Calculated properties

* BaMg2Sb2 (P-3m1, No. 164): G₀W₀@r²SCAN calculated excess of the least direct gap over the band gap by G0W0, before the exciton 0.71 eV
* ScGaO3 (P63cm, No. 185): G₀W₀@r²SCAN calculated excess of the least direct gap over the band gap by G0W0, before the exciton 0.08 eV
* Mg2HgZnS4 (I-42m, No. 121): G₀W₀@r²SCAN calculated excess of the least direct gap over the band gap by G0W0, before the exciton 0.00 eV
* KNbWO6 (Ima2): G₀W₀@r²SCAN calculated excess of the least direct gap over the band gap by G0W0, before the exciton 0.00 eV
* cristobalite-type boron arsenate (I-4, No. 82): G₀W₀@r²SCAN calculated excess of the least direct gap over the band gap by G0W0, before the exciton 0.45 eV
* CdZn4S5 (I-4, No. 82): G₀W₀@r²SCAN calculated excess of the least direct gap over the band gap by G0W0, before the exciton 0.00 eV